Calculated properties

Q: What does r2SCAN give for an O atom (neighbours Zn at 1.95 Å (which has 4 O), Zn at 1.97 Å (4 O), In at 2.19 Å (6 O), In at 2.30 Å (6 O); 2.44 Å from the defect) at interstitial H (charge 0; as H on metal; nearest metals Zn at 1.7 Å, In at 2.4 Å, Zn at 2.8 Å, In at 2.9 Å and Zn at 3.1 Å) in In-Zn-O in the amorphous phase (In:Zn at. ratio 1:2) (remark: a learned potential made the glass; the structure isn't a minimum in HSE06; this form is never the stable one in HSE06)?
A: The oxygen-17 isotropic hyperfine coupling (HFC) is -35.7 MHz, the oxygen-17 principal hyperfine parameter A of smallest magnitude is -7.3 MHz, the principal ¹⁷O HFCC (middle in magnitude) is -7.7 MHz and the ¹⁷O hyperfine principal value (largest in magnitude) is -92.0 MHz.

Task: estimate the r2SCAN ΔSCF on r2SCAN+rVV10 geometries result for a surface Si atom (bonded to 3 O, and to C of the adsorbate; 1.0 Å below the adsorbate-free surface's top heavy atom) beside reacted CH2 (turned into CH3O (with OH from the slab, on Si)) on α-quartz SiO2(0001) with 9.7 geminal silanols per nm² (coverage 0.70 per nm²) (remark: its lab check passed, but had no case like this; other products may be lower).
Answer: BE(Si 2p3/2) relative to E_vac of the surface prior to adsorption (single-line experimental calibration) 108.05 eV, Si 2p3/2 relative binding energy (substrate line set to zero) -0.64 eV, initial-state contribution to the Si 2p3/2 core-level shift relative to the substrate peak -0.58 eV and Si 2p3/2 final-state shift vs. the substrate line -0.06 eV

Q: What does r2SCAN+rVV10 give for the etch step HF(g) → F (on 1 Hf) + H (on 1 O) (HF splitting its H-F bond, starting over Hf and O) on hydroxylated monoclinic HfO2(001) surface bearing 7.6 bridging OH/nm² (in-plane supercell area: 1.06 nm2)?
A: The ΔZPE of reaction (separated reactants → product) is 0.10 eV.

Task: estimate the TASK result for an O vacancy with added 2 H near the interface of amorphous SiO2 on amorphous InGaZnO4 (model 2) (d_int = 5.7 Å (in a-SiO2, from interface #1)) (remark: one site in one model; a metastable level in HSE06; the passivant doesn't stay bonded at the defect; includes a wider rearrangement of the stack; its depth differs with its charge; the same calculation in HSE06 missed its lab check).
Answer: (+4/+2) charge transition level above the VBM of amorphous InGaZnO4 1.38 eV

Q: What does PBEsol + Landauer transport give for the bcc W(110) / 7 atomic planes of N-terminated rock-salt TiN(111) / hcp Ru(0001) junction (stack listed bottom to top, 10:9:12 surface unit cells, maximum strain 3.1%, twist between close-packed rows of successive crystals 0° then 29°) (remark: the same calculation in r2SCAN missed its lab check on sharp joins of pure metals; an idealized interface)?
A: The specific resistance is 2.42 fΩ m², the mean electron reflectance for upward incidence from the lower W is 64.9 %, the mean electron reflectivity seen from the upper Ru is 82.1 % and the conductance per area from the Landauer formula is 0.3037 ×10¹⁵ S/m².

Task: estimate the r2SCAN with HSE06 band edges result for Sb on Se's site in zinc-blende ZnSe [F-43m] (remark: this method missed its lab check).
Answer: highest thermodynamically stable charge state 1 e and lower limit of the stable charge states -1 e

Q: What does PBEsol give for the Σ17 (530)[001] symmetric tilt grain boundary in diamond-cubic C (remark: from thin grains and few k-points, so it can be tenths of an eV off)?
A: The highest occupied level vs. bulk VBM is -0.16 eV and the lowest empty level relative to the bulk CBM is -0.67 eV.

Q: What does ωB97M-V//ωB97X-D3(BJ) give for gaseous GeCl2(StBu) (name: (tert-butanethiolato)dichlorogermanium) (remark: not checked against measurements)?
A: The adiabatic electron affinity (EA_a) is 3.33 eV.

Task: estimate the PBEsol result for a single Ir adatom on Ir(111) with Cr in a quarter of its top layer (remark: the added element's arrangement is assumed).
Answer: shortest distance to an Ir atom at the transition state of the lowest-barrier hop 2.38 angstrom, h_TS of the easiest hop (zero at the clean surface's outermost atom) 1.88 angstrom, Bader charge at the saddle point of the lowest-barrier hop -0.19 e and size of the adatom's Hirshfeld spin moment at the activated state of the easiest hop 0.32 μB

Task: estimate the B2GP-PLYP-D3(BJ)//ωB97X-D3(BJ) result for the gas-phase dissociative electron attachment e⁻ + CH2Br → CHBr⁻ + H (remark: not checked against measurements).
Answer: thermochemical threshold at 0 K 2.92 eV

Q: What does r2SCAN give for Ge-doped InP (F-43m, 6.1×10²⁰ cm⁻³, 3.12% of P sites substituted) (periodic dopant array, charge state q = 0, cell fixed to the undoped r2SCAN+rVV10 lattice, no SOC) (remark: the same calculation in HSE06 missed its lab check)?
A: The optical band gap widening is 0.191 eV, the optical m* for p-type carriers is 0.513 m_0 and the unscreened plasma energy ħω_p is 1.28 eV.

Q: What does LAK on r2SCAN geometries give for an In atom (bonded to 5 O; to 6 O without the defect; 2.48 Å from the defect) at an O vacancy holding two H (charge 0; as two H on metals; the missing O was bonded to 2 In and 1 Ga; nearest metals Ga at 1.9 Å, In at 2.0 Å, In at 2.5 Å, Zn at 3.1 Å and Ga at 3.4 Å) in non-crystalline InGaZnO4 formed by cooling at 3 kelvin per picosecond (remark: such values missed their lab check, which had only other elements; a learned potential made the glass; the sign means little, as η is near 1)?
A: The ¹¹⁵In NMR quadrupolar coupling parameter C_Q is -301 MHz.

Q: What does optB88-vdW//rev-vdW-DF2 give for the reaction CH2NC(CH3)NC* + O* → CHNC(CH3)NC* + OH* on Ru(0001) (remark: not checked against measurements)?
A: The reaction energy with each species adsorbed separately is 0.44 eV.

Q: What does B2GP-PLYP-D3(BJ)//ωB97X-D3(BJ) give for the gas-phase ion-pair formation e⁻ + ZnEt(OSiH3) → ZnEt⁺ + SiH3O⁻ + e⁻ (remark: not checked against measurements)?
A: The thermochemical threshold at 0 K is 8.41 eV.

Q: What does harmonic transition-state theory on r2SCAN+rVV10//rev-vdW-DF2 give for the H-transfer step from adsorbed CNH2 to the Co(0001) surface, CNH2* → CNH* + H* (remark: the same calculation in rev-vdW-DF2 missed its lab check on barriers)?
A: The decadic logarithm of the forward rate coefficient in s⁻¹ at 200 °C is 1.4, the decadic logarithm of the forward rate coefficient in s⁻¹ at 300 °C is 3.3, the decadic logarithm of the forward rate coefficient in s⁻¹ at 400 °C is 4.6 and the base-10 logarithm of the per-site reverse rate constant in s⁻¹ at 300 °C and unit coverages is 2.3.

Task: estimate the PBE0-D3(BJ)/SMD//B3LYP-D4 with no outer waters result for the aqueous conversion of [Ni(HO2)(H2O)5]⁺ (octahedral, triplet, ligand bound by 1 O, protonated at O) to [Ni(HO2)(H2O)4]⁺ (square pyramidal, triplet, ligand bound by 1 O, protonated at O) (balanced by liquid water; ligand, in any protonation state: peroxide) (remark: not checked against measurements).
Answer: standard-state Gibbs free energy change (25 °C) 14.2 kJ mol⁻¹

Q: What does r2SCAN with semicore states give for a Zn atom (bonded to 4 O at 1.88 to 2.06 Å) in amorphous In-Ga-Zn oxide (In:Ga:Zn = 1:3:2) (defect-free, quenched sample 2) (remark: such values missed their lab check; a learned potential made the glass)?
A: The ⁶⁷Zn NMR quadrupolar coupling parameter C_Q is -27.8 MHz.

Task: estimate the optB88-vdW//rev-vdW-DF2 result for *CH2CO + *O → *CHCO + *OH on Mo(110) (remark: not checked against measurements).
Answer: reaction energy with each species adsorbed separately 0.65 eV

Q: What does optB88-vdW//rev-vdW-DF2 give for SiH2F2 adsorbed on Si-terminated NiSi2(111) (remark: the same calculation in rev-vdW-DF2 missed its lab check)?
A: The energy of adsorption (negative = exothermic) is -0.28 eV and the formation energy relative to HF(g), SiH4(g) and H2(g) is -2.86 eV.

Task: estimate the transition-state theory on HSE06-D3(BJ)//r2SCAN+rVV10 result for (cyclopentadienyl)tris(dimethylamido)hafnium adsorbed on amorphous MoO3 with an OH density of 4.1 nm⁻², as a model of native Mo oxide (at a gas pressure of 10 Pa, in a 1.46 nm² simulation cell) (remark: not checked against measurements; an electron probably moves on adsorption; its electronic state is in doubt; one patch of a glass that a learned potential made).
Answer: log10 of the equilibrium site occupancy (fraction of sites) by the intact molecule at 250 °C, neglecting reactions -3.5

Q: What does PBE0-D3(BJ) on r2SCAN+rVV10 geometries give for one Ne atom in amorphous sp²-bonded BN (remark: not checked against measurements; the glass is a bond-switching model; in some cells counted from a lower form of the glass)?
A: The diffusion energy barrier ΔE_diff (top of the easiest pathway through the glass, with the lowest-energy site as zero), median value for 5 cells is 1.81 eV.

Task: estimate the transition-state theory on r2SCAN+rVV10 result for the etch step *WCl4 + *Cl → WCl5(g) (the W is an adatom, and takes Cl from the terrace) on W(110) with 3.5 Cl per nm² on its terrace (1.13 nm² cell) (remark: not checked against measurements; the products lie above the transition state).
Answer: log k (k in s⁻¹) for barrier crossing from the initial state at 25 °C -4.2, log k (k in s⁻¹) for barrier crossing from the initial state at 250 °C 3.0 and log k (k in s⁻¹) for barrier crossing from the initial state at 600 °C 6.8

Q: What does r2SCAN+rVV10 + harmonic transition-state theory on rescaled r2SCAN geometries and vibrations give for migration of the oxygen interstitial in Al [Fm-3m, #225] (exposed to H2O and H2 at 1 bar each, extrapolated from infinite dilution, ignoring compound formation) (remark: the same calculation in r2SCAN missed its lab check on diffusivities; beyond the dilute limit, so only a formal value)?
A: The log10 P (permeability in atoms/m/s, T = 100 °C) is 22.0, the log10 P (permeability in atoms/m/s, T = 400 °C) is 21.6 and the log10 P (permeability in atoms/m/s, T = 800 °C) is 21.5.

Q: What does r2SCAN + a Boltzmann size-effect model give for Ag5Sr [P6/mmm, #191] ((10-11) surface orientation, [-12-10] transport direction, no grain boundaries, purely diffuse surface scattering) (remark: not checked against measurements; its bulk resistivity comes from a calculation that missed its lab check)?
A: The film resistivity ρ at t = 5 nm, T = 295 K is 24.3 μΩ-cm, the film resistivity ρ at t = 10 nm, T = 295 K is 17.5 μΩ-cm and the film resistivity ρ at t = 20 nm, T = 295 K is 13.8 μΩ-cm.

Task: estimate the B2GP-PLYP-D3(BJ)//ωB97X-D3(BJ) result for the gas-phase dissociative electron attachment e⁻ + TiF4(thf) → TiF4⁻ + THF (thf: tetrahydrofuran) (remark: not checked against measurements).
Answer: thermochemical threshold at 0 K -0.85 eV

Q: What does HSE06 on r2SCAN geometries give for an O atom (bonded to 4 In; 2.66 Å from the defect) at an O vacancy holding one H (charge +1; as H on metal; the missing O was bonded to 3 In; nearest metals In at 2.0 Å, In at 2.1 Å, In at 2.2 Å, In at 3.7 Å and In at 3.7 Å) in In-Ga-O in the amorphous phase (In:Ga at. ratio 3:1) (remark: such values missed their lab check; a learned potential made the glass)?
A: The ¹⁷O C_Q is -2.63 MHz.

Q: What does B2GP-PLYP-D3(BJ)//ωB97X-D3(BJ) give for the gas-phase dissociative electron attachment e⁻ + SnMe3(dmae) → SnMe3 + dmae⁻ (dmae: 2-dimethylaminoethoxo) (remark: not checked against measurements)?
A: The thermochemical threshold at 0 K is 1.91 eV.

Q: What does ωB97M-V//ωB97X-D3(BJ) give for gaseous LaH (name: lanthanum monohydride) (remark: not checked against measurements; spin-contaminated; not a one-electron transition, so may not be a spectrum's first strong band)?
A: The ionization energy without geometry relaxation is 5.50 eV.

Task: estimate the LDA result for tetragonal P42/nmc ZrO2 with N occupying 3.12% of anion sites and compensating V_O on 1.56% of O sites (in-plane lattice fixed to that of the (001)-oriented polar phase under 0% biaxial strain, own lowest-energy orientation, Zr32O61N2 supercell) (remark: the same calculation in r2SCAN+rVV10 missed its lab check).
Answer: average clamped static dielectric constant 42.2, static ε^S_33 in the film frame, with the fourfold axis in the film plane 52.1, lowest principal clamped static permittivity ε^S 21.0, ε_2^S (static, ε_1^S ≤ ε_2^S ≤ ε_3^S, principal values) 49.0 and highest principal component of the static clamped-strain permittivity 56.5

Q: What does RPBE//r2SCAN+rVV10 give for the reaction SiCl2(g) → SiCl2* (addition to dangling bonds; the Si atom bridges the two sites) at the two atoms of one dimer (bare Ge and bare Ge) on clean Si(001)-2×1 (2.36 nm² cell) (remark: not checked against measurements)?
A: The reaction energy relative to the separated reactants is -1.19 eV.

Q: What does r2SCAN-D4//ωB97X-D3(BJ) give for the electron-impact fragmentation of MoOCl(NH2) gas into the positive ion MoOCl⁺ and the negative ion NH2⁻ (remark: not checked against measurements; a ground state's spin is unsure)?
A: The thermochemical threshold at 0 K is 11.46 eV.

Task: estimate the r2SCAN+rVV10 result for a Mo atom (bonded to O and 4 Cl) of gaseous tetrachlorooxomolybdenum (MoOCl4) (gas phase, single molecule).
Answer: length of the Mo–O bond 1.65 angstrom and length of the Mo–Cl bond 2.29 angstrom